{"formula": "hydroxyl-covered β-Ga2O3(010) slab with 5.8 terminal and 5.8 bridging OH per nm² of surface", "case": "surface Ga atom (bonded to 5 O, and to N of the adsorbate; 1.6 Å below the adsorbate-free surface's top heavy atom) beside the adsorbed product of the step O-H* + ZrCp(NMe2)3 → O-Zr(C5H5)(NMe2)2* + HNMe2, at a coverage of 0.73/nm²", "xc": "r²SCAN ΔSCF on r²SCAN+rVV10 geometries", "remark": "its lab check passed, but had no case like this; its calibration, in a metal, may not carry over; the product may have lower forms", "BE(Ga 2p3/2) relative to E_vac of the surface prior to adsorption (single-line experimental calibration) [eV]": 1122.22}